Calculated properties

Bi3SbSe3Te3 (space group Cm), neutral Sb-on-Bi antisite (site 1 of 3), 30-atom cell by r2SCAN+D3(BJ) -> mean outward shift of the defect site's first shell of neighbours -0.035 Å, largest shift of a host atom 0.066 Å
IrRb2CsO4 (space group I-4m2, No. 119), neutral vacant O site (VO), 32-site supercell by DFT (r2SCAN) -> mean outward shift of the defect site's first shell of neighbours 0.260 Å, largest shift of a host atom 0.603 Å